DFT results

Calculations on an adsorbed Co monomer on Ti(0001) stretched biaxially by 1.5% with transition-state theory on PBEsol (remark: not checked against measurements; the adatom is metastable, as it's lower once it enters or rearranges the surface; functionals disagree on its spin) yield a rate constant k_hop(25 °C) per path, easiest direction of 8.4e+07 s⁻¹, a rate constant k_hop(100 °C) per path, easiest direction of 7e+08 s⁻¹, a rate constant k_hop(250 °C) per path, easiest direction of 7.8e+09 s⁻¹ and a rate constant k_hop(400 °C) per path, easiest direction of 3e+10 s⁻¹.

With transition-state theory on r²SCAN+rVV10, we obtain for the Cl adatom on single-layer 1T-ZrS2 (remark: this method missed its lab check on barriers; the prefactor is assumed, and may be tenfold off) a rate constant k_hop(25 °C) per path, easiest direction of 7.2e+08 s⁻¹, a rate constant k_hop(100 °C) per path, easiest direction of 5.5e+09 s⁻¹, a rate constant k_hop(250 °C) per path, easiest direction of 6.2e+10 s⁻¹ and a rate constant k_hop(400 °C) per path, easiest direction of 2.5e+11 s⁻¹.

With transition-state theory on r²SCAN+rVV10, we obtain for a lone titanium adatom on monolayer MoTe2 (remark: this method missed its lab check on barriers) a rate constant k_hop(25 °C) per path, easiest direction of 2.1e+06 s⁻¹, a rate constant k_hop(100 °C) per path, easiest direction of 4.1e+07 s⁻¹, a rate constant k_hop(250 °C) per path, easiest direction of 1.2e+09 s⁻¹ and a rate constant k_hop(400 °C) per path, easiest direction of 7.9e+09 s⁻¹.

With transition-state theory on RPBE with r²SCAN+rVV10's prefactor, we obtain for Fe_1 on Os(0001) (remark: the same calculation in r2SCAN+rVV10 missed its lab check on barriers) a rate constant k_hop(25 °C) per path, easiest direction of 4.2e+07 s⁻¹, a rate constant k_hop(100 °C) per path, easiest direction of 4e+08 s⁻¹, a rate constant k_hop(250 °C) per path, easiest direction of 5.2e+09 s⁻¹ and a rate constant k_hop(400 °C) per path, easiest direction of 2.1e+10 s⁻¹.

With transition-state theory on RPBE with r²SCAN+rVV10's prefactor, we obtain for a single adatom of W on Ta(110) with one quarter of its top-layer sites taken by Mo (remark: not checked against measurements; the added element's arrangement is assumed) a rate constant k_hop(25 °C) per path, easiest direction of 7e-10 s⁻¹, a rate constant k_hop(100 °C) per path, easiest direction of 1.5e-05 s⁻¹, a rate constant k_hop(250 °C) per path, easiest direction of 1.2 s⁻¹ and a rate constant k_hop(400 °C) per path, easiest direction of 670 s⁻¹.

With transition-state theory on PBEsol, we obtain for a single Cu adatom on a single pseudomorphic layer of Ru on W(110) (remark: not checked against measurements; a lower route may have been missed; the clean slab's structure differs between functionals; the added element's arrangement is assumed) a rate constant k_hop(25 °C) per path, easiest direction of 76 s⁻¹, a rate constant k_hop(100 °C) per path, easiest direction of 11000 s⁻¹, a rate constant k_hop(250 °C) per path, easiest direction of 3.1e+06 s⁻¹ and a rate constant k_hop(400 °C) per path, easiest direction of 7.2e+07 s⁻¹.

Calculations on a single adatom of Cu on Al(111) with one quarter of its top-layer sites taken by Zn with transition-state theory on RPBE with r²SCAN+rVV10's prefactor (remark: not checked against measurements; the added element's arrangement is assumed) yield a rate constant k_hop(25 °C) per path, easiest direction of 9.5e+09 s⁻¹, a rate constant k_hop(100 °C) per path, easiest direction of 3e+10 s⁻¹ and a rate constant k_hop(250 °C) per path, easiest direction of 1.1e+11 s⁻¹.

With transition-state theory on r²SCAN+rVV10, we obtain for an individual silver atom adsorbed on the (100) surface of copper under an equibiaxial compressive strain of 3% (remark: not checked against measurements) a rate constant k_hop(25 °C) per path, easiest direction of 900000 s⁻¹, a rate constant k_hop(100 °C) per path, easiest direction of 1.7e+07 s⁻¹, a rate constant k_hop(250 °C) per path, easiest direction of 5e+08 s⁻¹ and a rate constant k_hop(400 °C) per path, easiest direction of 3.3e+09 s⁻¹.